The band of the Hf-O stretch of OH bonded to two Hf (the lower in wavenumber of 2 such; one mode per cell) at the reacting site after the step O-H* + HfBr4 → O-HfBr3* + HBr on HfO2(-111) (monoclinic, hydroxylated, terminal OH 2.3/nm², bridging OH 2.3/nm²) (in-plane cell area of 1.3 nm²) was studied in rev-vdW-DF2 (remark: such values missed their lab check in r2SCAN+rVV10; the product may have lower forms; less sure, as it couples to atoms that were held), where its ω_harm equals 420 cm^-1.

Within r²SCAN+rVV10, the band of the antisymmetric deformation of GeH3 bonded to Ge (2 modes per cell) at the reacting site after the step Ge2H6(g) → Ge2H5* + H* (at two bonded surface atoms (bare Si and bare Si)) on otherwise H-covered Si(110) (1.3 nm² cell) (remark: the product may have lower forms) is found to have a harmonic band position averaged over modes with intensities as weights of 884 cm^-1 and a vibrational wavenumber in the harmonic approximation with hydrogen exchanged for deuterium of 628 cm^-1.

Within GGA-PBEsol, the band of the antisymmetric Ir-C stretch of CH bonded to two C and Ir (mixed with the skeletal bend at CH bonded to two C and Ir; rock of CH2 bonded to two C; the higher in wavenumber of 2 such; 2 modes per cell) at the reacting site after the step O-H* + Ir(EtCp)(cod) → O-Ir(cod)* + EtCpH (cod = 1,5-cyclooctadiene) on α-cristobalite SiO2(101) with a single-silanol density of 4.9 nm⁻² (in-plane cell area of 1.6 nm²) (remark: such values missed their lab check in r2SCAN+rVV10; another conformer than in r2SCAN+rVV10; the product may have lower forms) is found to have a harmonic band position averaged over modes with intensities as weights of 503 cm^-1.

The band of the umbrella of CH3 bonded to Si (2 modes per cell) at the reacting site after the step SiMe3(NMe2) → SiMe3* + NMe2* on β-Si3N4(0001) with no adsorbed species (in-plane cell area of 1.5 nm²) was studied in GGA-PBEsol (remark: such values missed their lab check in r2SCAN+rVV10; the product may have lower forms), where its harmonic band position averaged over modes with intensities as weights equals 1215 cm^-1.